Within r2SCAN-D4//ωB97X-D3(BJ), gaseous W(PF3)2⁺ (quartet, cation of: bis(trifluorophosphine)tungsten) (remark: a ground state's spin is unsure) is found to have an electronic energy of the sextet state with respect to the quartet state of 0.18 eV. Within r2SCAN with HSE06 band edges, an Al-for-Zr substitution in t-zirconium oxide (using elemental reference phases for the atomic chemical potentials) (remark: not checked against measurements) is found to have a formation energy with the Fermi level at midgap of 3.08 eV and a thermodynamically stable charge state at E$_F$ = E$_{VBM}$ + E$_g$/2 of -1 e. Within scalar-relativistic ωB97M-V, the Na–Ar pair (neutral atoms, isolated) (most stable electronic state found, E = 0 for the dissociated atoms) (remark: not checked against measurements) is found to have an interaction energy at a separation of 0.9 Å of 80.40 eV, an interaction energy at a separation of 1 Å of 57.40 eV, an interaction energy at a separation of 1.1 Å of 41.91 eV, an interaction energy at a separation of 1.2 Å of 30.40 eV, an interaction energy at a separation of 1.3 Å of 21.61 eV and an interaction energy at a separation of 1.4 Å of 15.09 eV. A Ga atom (bonded to 4 O; 3.93 Å from the defect) at an O vacancy holding two H (charge 0; as two H on metals; the missing O was bonded to 1 In, 1 Ga and 1 Zn; nearest metals Ga at 1.9 Å, Zn at 2.3 Å, In at 2.5 Å, Ga at 2.8 Å and Ga at 3.1 Å) in amorphous InGaZnO4 was studied in LAK on r2SCAN geometries (remark: such values missed their lab check; a learned potential made the glass; includes a lasting rearrangement of the glass), where its NQCC C_Q for Ga-71 equals -17.9 MHz. Within ωB97M-V//ωB97X-D3(BJ), the gas-phase dissociative ionization e⁻ + Bi(NMe2)3 → Bi(NMe2)2 + NMe2⁺ + 2 e⁻ (remark: not checked against measurements; a ground state's spin is unsure; the ion is taken intact, though it has a lower isomer) is found to have a reaction threshold energy from thermochemistry at 0 K of 10.75 eV. Within DD-r2SCAN, a Mo-for-In substitution in bixbyite indium sesquioxide in Ia$\bar{3}$ (In site, CN = 6 (O), d$_{avg}$ = 2.19 Å, M = 0 μB (q = +3), 1 μB (q = +2)) is found to have an offset ΔQ of the potential energy curve minima for charge states +3 and +2 of 1.84 amu^½ Å and a maximum displacement of any atom between the q = +3 and q = +2 geometries of 0.11 angstrom. Within r²SCAN, a Li-for-Hf substitution in baddeleyite-type hafnium dioxide (remark: this charge state isn't settled) is found to have a Bader charge of the Li atom in charge state +1 of 0.90 e, a Bader charge of the Li atom in charge state -1 of 0.91 e and a Bader charge of the Li atom in charge state -3 of 0.91 e. Within RPBE//rev-vdW-DF2, the reaction 19/12 TiSi2(s) + TiCpCl3(g) → 19/6 SiC(s) + 11/6 TiC(s) + 3/4 TiCl4(g) + 5/2 H2(g) (remark: this method missed its lab check, putting depositions too far uphill) is found to have a ΔE$_{rxn}$ (electronic) of -0.76 eV, a Gibbs free energy change at 200 °C for gaseous reactants and products each at 1 bar of -2.31 eV, a Gibbs free energy change at 300 °C for gaseous reactants and products each at 1 bar of -2.51 eV and a Gibbs free energy change at 400 °C for gaseous reactants and products each at 1 bar of -2.70 eV. The band of the antisymmetric Ti-O stretch of O bonded to three Ti (22 modes per cell) on TiN(111), with a full layer of O in the places of the next N (cell area 0.9 nm²) was studied in rev-vdW-DF2 (remark: such values missed their lab check in r2SCAN+rVV10; an idealized termination; less sure, as it couples to atoms that were held), where its harmonic band position averaged over modes with intensities as weights equals 405 cm-1. Within scalar-relativistic Hartree-Fock, the La–La pair (neutral atoms, isolated) (most stable electronic state found, E = 0 for the dissociated atoms) (remark: not checked against measurements) is found to have an interaction energy at a separation of 2.4 Å of 1.504 eV and an interaction energy at a separation of 2.6 Å of 0.278 eV. a free-standing (010) film of 6 cation layers cut from polar orthorhombic (Pca21) Hf0.5Zr0.5O2 (polar axis c, Hf and Zr in alternate planes, at -1.5% biaxial strain, bare) was studied in r2SCAN+rVV10 (remark: not checked against measurements), where its bulk in-plane stress parallel to the 4.99 Å cell axis at the film's strain (negative if compressive) equals -6.36 GPa, its bulk in-plane stress normal to the 4.99 Å cell axis at the film's strain (negative if compressive) equals -6.54 GPa, its magnitude of the in-plane shearing stress parallel to the cell's 4.99 Å side in a bulk crystal under identical strain equals 0.02 GPa, its surface stress along the 4.99 Å cell edge (tensile positive) equals -1.44 N/m, its τ$_⊥$ (surface stress normal to the 4.99 Å cell edge, tension positive) equals 1.72 N/m and its absolute shear surface stress along the 4.99 Å lattice vector equals 0.10 N/m. antipolar orthorhombic (Pbca) ZrO$_2$ doped with 6.25 cat.% Y, charge-compensated by oxygen vacancies on 1.56% of the O sites (coherent with the (001) plane of the polar phase at +1% biaxial strain, in its own most stable orientation, one SQS supercell (Zr$_{30}$Y$_2$O$_{63}$)) was studied in HSE06 on r2SCAN+rVV10 geometries (remark: not checked against measurements), where its relative energy (polar Pca2_1 film = 0) equals -4.9 meV per formula unit. (2,4-dimethylpentadienyl)(ethylcyclopentadienyl)ruthenium adsorbed on a full inhibitor layer of acetylacetone (enol) (bound by Hacac → C5H7O2* + ½ H2; 2.5 per nm²) on clean ruthenium (0001) surface (1.57 nm² supercell) was studied in optB88-vdW//r2SCAN+rVV10 (remark: not checked against measurements), where its energy change on adsorption of the intact molecule (negative if bound) equals -1.17 eV. wurtzite ZnO with Mg on 16.7% of the cation sites (stress-free, one quasi-random Zn40Mg8O48 cell) was studied in LDA (remark: not checked against measurements), where its a lattice parameter equals 3.195 angstrom and its unit-cell parameter c equals 5.138 angstrom. substitutional selenium on the tungsten sublattice of a suspended 2H-WSe$_2$ monolayer at 2% compressive biaxial strain was studied in r2SCAN+rVV10 (remark: such values missed their lab check), where its (+/0) defect level above the top of the valence band equals 0.06 eV, its (+/0) defect level below the bottom of the conduction band equals 1.70 eV, its (+1/0) charge transition level relative to the vacuum level equals -5.20 eV, its (0/-) defect level above the top of the valence band equals 1.10 eV, its (0/-) defect level below the bottom of the conduction band equals 0.67 eV and its (0/-1) charge transition level relative to the vacuum level equals -4.17 eV. Within TASK, N on O's site with added F near the interface of amorphous SiO$_2$ on amorphous InGaZnO$_4$ (model 2) (z = 1.5 Å into amorphous InGaZnO$_4$, with z = 0 at interface 1) (remark: one site in one model; includes a wider rearrangement of the stack; the same calculation in HSE06 missed its lab check) is found to have an E$_t$ − E$_v$ (+2/0), a-InGaZnO$_4$ of 1.03 eV. the gas-phase EI fragmentation SeO$_2$Cl$_2$ + e⁻ → [SeOCl$_2$]⁺ + O + 2e⁻ was studied in CCSD(T)//ωB97X-D3(BJ) (remark: not checked against measurements), where its reaction threshold energy from thermochemistry at 0 K equals 13.21 eV. thermal ALD of Mo on Mo(110) from MoOF4, then SiH4 (doses: 10 Pa for 2 s then 100 Pa for 10 s, with 5 s purges) was studied in a mean-field microkinetic model on rev-vdW-DF2 (worse than guessing on published processes) (remark: this model missed its lab check; some by-products' volatility is assumed; rests on which adsorbates are assumed to crowd each other; the precursor may go on decomposing, so the real window may end far lower; the film may be impure; by-products leave only because the model's crowding weakens their binding; near this end, the cycles swing, perhaps falsely, and their mean is taken), where its ALD window lower temperature limit, 50–400 °C scan equals 75 °C. the gas-phase dissociation TeO3 → TeO2 + O was studied in ωB97M-V//ωB97X-D3(BJ) (remark: not checked against measurements), where its bond cleavage energy at 0 K equals 1.70 eV. Within B3LYP-D4/C-PCM with no outer waters, [GeCl$_3$(OH)$_3$]2− in water (octahedrally coordinated, singlet spin state) is found to have a highest harmonic vibrational frequency of 3791 cm-1. An O atom (bonded to 4 Zn; 3.86 Å from the defect) at interstitial H (charge -1; as a hydroxyl; nearest metals Zn at 2.4 Å, In at 2.5 Å, Zn at 2.7 Å, Zn at 2.7 Å and In at 2.9 Å) in amorphous In-Ga-Zn-O (In:Ga:Zn = 2:1:2) was studied in LAK on r2SCAN geometries (remark: such values missed their lab check; a learned potential made the glass; metals trap two of the electrons, and in HSE06 such forms are almost never as stable as charge +1; includes a lasting rearrangement of the glass), where its C_Q(¹⁷O) equals 2.81 MHz. the gas-phase reaction GaMe3(thf) → GaMe3 + THF (thf: tetrahydrofuran) was studied in a collision-limit estimate on PBE0-D3(BJ) (remark: not checked against measurements; at the collision or kT/h limit), where its log₁₀ of the upper-bound high-pressure-limit rate coefficient in s⁻¹ at 300 °C equals 13.1. Al on Si's site in diamond cubic Si in Fd-3m (charge -1, no free-carrier scattering, 1e20 defects/cm³) was studied in PBEsol (partly with r2SCAN force constants) + T-matrix and Boltzmann transport (remark: the same calculation in r2SCAN missed its lab check on dopants that give free carriers), where its lattice thermal conductivity κ$_L$ at 200 K equals 180 W/m-K, its lattice thermal conductivity κ$_L$ at 400 K equals 77.5 W/m-K and its lattice thermal conductivity κ$_L$ at 600 K equals 49.3 W/m-K. Within LC-ωPBE-D3(BJ)/SMD//B3LYP-D4, the aqueous cleavage of the Si-O bond of SiH3-OH by H3PO4 (3 further explicit waters, etchant at 1 mol/L, associative path) (remark: this method missed its lab check; the change with temperature is unreliable) is found to have a common logarithm of the transition-state theory (TST) rate per bond per second in 1 molar etchant at 80 °C of 2.8 and a common logarithm of the transition-state theory (TST) rate per bond per second in 1 molar etchant at 160 °C of 3.0.